compound	system	functional	remark	result
amorphous In-Ga-Zn oxide (In:Ga:Zn = 2:1:3)	Zn atom (bonded to 5 O; 3.17 Å from the defect) at interstitial H (charge -1; as H on metal; nearest metals Ga at 1.6 Å, In at 1.9 Å, Zn at 2.7 Å, Zn at 3.0 Å and Ga at 3.2 Å)	LAK on r²SCAN geometries	such values missed their lab check; a learned potential made the glass; usually not the lowest form at this charge	⁶⁷Zn NQCC (C_Q) 10.3 MHz
Ga-Zn-O in the amorphous phase (Ga:Zn at. ratio 1:2)	Zn atom (bonded to 4 O; 2.49 Å from the defect) at an O vacancy (charge +2; the missing O was bonded to 1 Ga and 3 Zn; nearest metals Zn at 2.1 Å, Ga at 2.3 Å, Zn at 2.5 Å, Zn at 2.7 Å and Zn at 2.9 Å)	HSE06 on r²SCAN geometries	such values missed their lab check; a learned potential made the glass; includes a lasting rearrangement of the glass	⁶⁷Zn NQCC (C_Q) 15.2 MHz
In-Zn-O in the amorphous phase (In:Zn at. ratio 1:2)	Zn atom (neighbours O at 2.00, 2.02 and 2.06 Å; H at 1.61 Å; nearest metal Zn at 3.07 Å; 1.61 Å from the defect) at an O vacancy with one H 2.4 Å away (charge -1; as H on metal; the missing O was bonded to 2 In and 2 Zn; the metals nearest to the vacant site are In at 1.8 Å, Zn at 2.2 Å, In at 2.4 Å, Zn at 2.4 Å and Zn at 3.5 Å)	r2SCAN meta-GGA	such values missed their lab check; a learned potential made the glass; it may ionize in a larger cell; metals trap two of the electrons, and in HSE06 such forms are almost never as stable as charge +1; the sign means little, as η is near 1	⁶⁷Zn NQCC (C_Q) 18.3 MHz; quadrupolar asymmetry parameter η$_{Q}$ 0.91
Ga-Zn-O in the amorphous phase (Ga:Zn at. ratio 2:1)	Zn atom (with a share of the trapped electrons; neighbours O at 1.99, 2.10 and 2.35 Å; nearest metal Ga at 2.37 Å; 3.24 Å from the defect) at an O vacancy holding one H (charge -1; as H on metal; the missing O was bonded to 2 Ga and 2 Zn; nearest metals Ga at 1.6 Å, Ga at 2.1 Å, Zn at 2.4 Å, Zn at 3.3 Å and Zn at 3.4 Å)	LAK on r²SCAN geometries	such values missed their lab check; a learned potential made the glass; metals trap two of the electrons; includes a lasting rearrangement of the glass	⁶⁷Zn NQCC (C_Q) -31.3 MHz; quadrupolar asymmetry parameter η$_{Q}$ 0.78
amorphous InGaZnO_x (In/Ga/Zn molar ratio 2/1/2)	Zn atom (bonded to 3 O; to 4 O without the defect; 1.46 Å from the defect) at an O vacancy (charge 0; the missing O was bonded to 1 In and 3 Zn; nearest metals Zn at 1.5 Å, In at 1.9 Å, Zn at 2.3 Å, Zn at 2.5 Å and Zn at 3.7 Å)	HSE06 on r²SCAN geometries	such values missed their lab check; a learned potential made the glass; the sign means little, as η is near 1	⁶⁷Zn NQCC (C_Q) 19.0 MHz
In-Zn-O in the amorphous phase (In:Zn at. ratio 1:5)	Zn atom (bonded to 4 O; 3.08 Å from the defect) at interstitial H (charge -1; as a hydroxyl; nearest metals Zn at 2.4 Å, Zn at 2.6 Å, Zn at 2.7 Å, Zn at 2.9 Å and Zn at 3.0 Å)	HSE06 on r²SCAN geometries	such values missed their lab check; a learned potential made the glass; it may ionize in a larger cell; metals trap two of the electrons, and in HSE06 such forms are almost never as stable as charge +1	⁶⁷Zn NQCC (C_Q) -28.0 MHz
amorphous InGaZnO_x (In/Ga/Zn molar ratio 5/1/6)	Zn atom (bonded to 4 O; 2.69 Å from the defect) at interstitial H (charge +1; as a hydroxyl; nearest metals In at 2.6 Å, In at 2.6 Å, Zn at 2.7 Å, Zn at 2.7 Å and In at 3.0 Å)	r2SCAN meta-GGA	such values missed their lab check; a learned potential made the glass; the sign means little, as η is near 1	⁶⁷Zn NQCC (C_Q) -12.6 MHz; quadrupolar asymmetry parameter η$_{Q}$ 0.98
Ga-Zn-O in the amorphous phase (Ga:Zn at. ratio 1:1)	Zn atom (bonded to 5 O at 1.98 to 2.23 Å), defect-free, quenched sample 3	HSE06 on r²SCAN geometries	such values missed their lab check; a learned potential made the glass; the sign means little, as η is near 1	⁶⁷Zn NQCC (C_Q) -9.7 MHz
Ga-Zn-O in the amorphous phase (Ga:Zn at. ratio 1:5)	Zn atom (bonded to 4 O; 3.56 Å from the defect) at an O vacancy holding one H (charge +1; as H on metal; the missing O was bonded to 5 Zn; nearest metals Zn at 1.9 Å, Zn at 2.3 Å, Zn at 2.3 Å, Zn at 2.4 Å and Zn at 2.7 Å)	HSE06 on r²SCAN geometries	such values missed their lab check; a learned potential made the glass	⁶⁷Zn NQCC (C_Q) -22.5 MHz
amorphous InGaZnO_x (In/Ga/Zn molar ratio 1/3/6)	Zn atom (bonded to 4 O and 1 H; to 4 O without the defect; 1.76 Å from the defect) at interstitial H (charge -1; as H on metal; nearest metals Zn at 1.7 Å, Zn at 1.8 Å, Zn at 1.9 Å, Zn at 2.4 Å and Ga at 3.1 Å)	HSE06 on r²SCAN geometries	such values missed their lab check; a learned potential made the glass; usually not the lowest form at this charge; includes a lasting rearrangement of the glass	⁶⁷Zn NQCC (C_Q) -9.8 MHz
amorphous InGaZnO_x (In/Ga/Zn molar ratio 1/3/2)	Zn atom (with a share of the trapped electrons; neighbours O at 1.94, 1.98 and 2.09 Å; nearest metal In at 2.59 Å; 1.91 Å from the defect) at an O vacancy (charge 0; the missing O was bonded to 2 In, 1 Ga and 1 Zn; nearest metals In at 1.8 Å, Zn at 1.9 Å, In at 2.3 Å, Zn at 3.2 Å and Ga at 3.2 Å)	r2SCAN meta-GGA	such values missed their lab check; a learned potential made the glass; includes a lasting rearrangement of the glass	⁶⁷Zn NQCC (C_Q) 18.3 MHz; quadrupolar asymmetry parameter η$_{Q}$ 0.23
amorphous InGaZnO_x (In/Ga/Zn molar ratio 1/1/4)	Zn atom (bonded to 4 O at 1.93 to 2.01 Å), defect-free, quenched sample 6	HSE06 on r²SCAN geometries	such values missed their lab check; a learned potential made the glass	⁶⁷Zn NQCC (C_Q) 15.5 MHz
In-Zn-O in the amorphous phase (In:Zn at. ratio 1:3)	Zn atom (bonded to 4 O; 3.29 Å from the defect) at an O vacancy holding one H (charge +1; as H on metal; the missing O was bonded to 1 In and 3 Zn; nearest metals Zn at 2.0 Å, Zn at 2.1 Å, In at 2.4 Å, Zn at 2.8 Å and Zn at 3.4 Å)	LAK on r²SCAN geometries	such values missed their lab check; a learned potential made the glass	⁶⁷Zn NQCC (C_Q) 15.7 MHz